Simulation summary

crystal; space group; functional; result; experiment
C9H11Br2NO5; P-1, no. 2; r²SCAN + spin-orbit coupling; SOC-corrected r2SCAN band gap 3.02 eV; -
AgAlGeO4; I-4; DFT (r2SCAN); "B/G ratio 2.98; longitudinal speed of sound 5.02 km/s; transverse sound velocity 2.42 km/s; average sound speed v_avg 2.72 km/s; Debye temperature (ΘD) 333 K; minimum lattice thermal conductivity 0.93 W m-1 K-1"; -
PtAsP; P2_1/c, no. 14; DFT (r2SCAN); DOS at the Fermi level (SOC included) 0.03 per eV per atom; -
LaFeAl3; Pm-3m; DFT (r2SCAN); "mean La Bader volume 23.8 Å^3; mean Fe Bader volume 32.7 Å^3; mean Al Bader volume 13.3 Å^3"; -
AgPuF5; C2/c, no. 15; r²SCAN+U; "mean Ag Bader volume 18.6 Å^3; mean Pu Bader volume 16.1 Å^3; mean F Bader volume 13.2 Å^3"; -
antifluorite K2SnCl6; -; r²SCAN+rVV10; B0 20 GPa; bulk modulus 14.3 GPa
V2Mo2Cr; Cmcm, no. 63; DFT (r2SCAN); "mean V Bader volume 11.2 Å^3; mean Mo Bader volume 17.2 Å^3; mean Cr Bader volume 13.1 Å^3"; -
Ni4RhCu4; I4/mmm, no. 139; DFT (r2SCAN); B0 189 GPa; -
Mg6Ir2Pt; P-3m1; DFT (r2SCAN); E_form -0.45 eV per atom; -
C12H12CoN10O2; Aea2, no. 41; r²SCAN+rVV10; mass per unit volume 1.76 g cm⁻³; -
LiRhP4O12; C2/c, no. 15; DFT (r2SCAN); "P–O nearest-neighbor distance 1.45 Å; Li–O nearest-neighbor distance 1.91 Å; Rh–O nearest-neighbor distance 2.02 Å"; -
Sc4Au3Ge; R-3m, no. 166; DFT (r2SCAN); E_form -0.83 eV per atom; -